Calculated properties

Task: estimate the MS1 result for Mn replacing Si (MnSi) (site 2 of 5) in 15R-SiC (1 in 20).
Answer: net spin magnetic moment per cell 3.001 μB and largest local spin magnetic moment μ_spin 3.025 μB

Task: estimate the GAM result for a neutral vacant O site (Va_O) (3-fold site) in VAlSrO₅ (C2/c) (32-atom cell).
Answer: net spin magnetic moment per cell 2 μB and largest local spin magnetic moment μ_spin 0.962 μB

Q: What does HLE16 give for Pb replacing Au (PbAu) in AuCl (I4₁/amd) (1 in 16)?
A: The net spin magnetic moment per cell is 0.998 μB and the largest local spin magnetic moment μ_spin is 0.259 μB.

Task: estimate the DFT-PBEsol result for Mn substituting for Ni in 2H-BaNiO3 (P63/mmc) (1 in 12).
Answer: net spin magnetic moment per cell 3 μB and largest local spin magnetic moment μ_spin 2.356 μB

Task: estimate the DFT-PBEsol result for a neutral Ga-on-Cr antisite in CrGa3 (P42/mnm) (32-atom cell) (remark: doubtful: the moment doesn't fit the electron count, so bands are partly filled on this k-mesh).
Answer: net spin magnetic moment per cell 0.586 μB and largest local spin magnetic moment μ_spin 0.163 μB

Task: estimate the SCAN+rVV10 result for a neutral interstitial H atom (Hᵢ) in VZrSi₂O₇ (C2) (33-atom cell).
Answer: net spin magnetic moment per cell 8 μB and largest local spin magnetic moment μ_spin 2.437 μB

Q: What does DFT-r2SCAN give for Ge replacing Fe (GeFe) in FeLiSi₂O₆ (C2/c) (1 in 4) (remark: not the ground state)?
A: The net spin magnetic moment per cell is 14 μB and the largest local spin magnetic moment μ_spin is 3.902 μB.

Q: What does r2SCAN+D3(BJ) give for a neutral H interstitial in La2WO6 (P21/c) (36-atom cell)?
A: The net spin magnetic moment per cell is 1 μB and the largest local spin magnetic moment μ_spin is 0.411 μB.

Task: estimate the DFT-PBEsol result for a neutral Sb vacancy (next to 1 Ga and 3 In) in In4GaAs3Sb2 (Cm) (30-atom cell) (remark: doubtful: the moment doesn't fit the electron count, so bands are partly filled on this k-mesh).
Answer: net spin magnetic moment per cell 0.507 μB and largest local spin magnetic moment μ_spin 0.047 μB

Q: What does DFT-PBEsol give for Cr replacing Co (CrCo) in PtCoF₆ (R3̄) (1 in 4)?
A: The net spin magnetic moment per cell is 11 μB and the largest local spin magnetic moment μ_spin is 2.593 μB.

Task: estimate the DFT-PBEsol result for H replacing O (HO) (4-fold site) in HfO₂ (Pca2₁) (12.5% H).
Answer: net spin magnetic moment per cell 0.984 μB and largest local spin magnetic moment μ_spin 0.085 μB

Q: What does DFT-r2SCAN give for Pt replacing Ga (PtGa) in alpha-Ga₂O₃ (1 in 16)?
A: The net spin magnetic moment per cell is 1 μB and the largest local spin magnetic moment μ_spin is 0.613 μB.